Computed values

compound	space group	system	theory	remark	result
α-cristobalite SiO2(101) slab with single (Q3) silanols at a coverage of 4.9 nm⁻²	-	N atom (in C16H41HfN4; bonded to 2 C and Hf; N-C 1.45 to 1.46 Å, N-Hf 2.03 Å; one of 2 alike) of reacted Hf(NEt2)4 (turned into C16H41HfN4 (with H from the slab, on O)), at a coverage of 0.61/nm²	r2SCAN on r2SCAN+rVV10 geometries	other products may be lower	Q_Bader of N (ground state) -1.26 e; Bader charge on N in the core-hole state, including the charge of the hole -1.19 e; increase in the adsorbate's Bader electron population with the core hole (an overestimate of the charge transfer) 0.08
β-Si3N4	No. 176	C-on-Si substitution, charge 0, atom: N with 3 Si at 1.72 to 1.73 Å, 3.2 Å from the defect	r2SCAN	-	QTAIM atomic charge of N in the ground state -2.31 e; shift in the QTAIM atomic charge of N from its value in the defect-free crystal 0.00 e